Computed values

CsHoTe2 (R-3m); hybrid DFT (HSE06) (remark: 4f levels left out); theoretical smallest direct gap: 2.68 eV
orthorhombic ClGaTe (Pnnm, No. 58); hybrid DFT (HSE06); theoretical smallest direct gap: 2.97 eV